Within CCSD(T)//ωB97X-D3(BJ), the loss of S⁻ from WSF4 on gas-phase electron attachment to leave neutral WF4 (remark: not checked against measurements) is found to have a 0 K thermochemical threshold energy of 2.83 eV. Within CCSD(T)//ωB97X-D3(BJ), the gas-phase DI process e⁻ + TeO(OH)2 → 2e⁻ + TeO(OH)⁺ + OH (remark: not checked against measurements) is found to have a 0 K thermochemical threshold energy of 11.87 eV.